DFT results

crystal, case, method, remark, "log10(r_net / s⁻¹) per site at 150 °C, competing reactions neglected", "log10(r_net / s⁻¹) per site at 250 °C, competing reactions neglected", "log10(r_net / s⁻¹) per site at 350 °C, competing reactions neglected"
a-HfO2 with a surface OH coverage of 6.7 per nm², "reaction [C2H4S2]H* + Hf(NMe2)4 → [C2H4S2]Hf(NMe2)3* + HNMe2 (Hf(NMe2)4 = tetrakis(dimethylamido)hafnium) at a full inhibitor layer of 1,2-ethanedithiol (bound by ethanedithiol + OH* → C2H5S2* + H2O; 3.3 per nm²), cell footprint 1.19 nm², gas pressure set to 10 Pa", transition-state theory on ωB97M-V//r²SCAN+rVV10, not checked against measurements; one patch of a glass that a learned potential made; with estimated vibrations, 1.7, 0.7, 0.0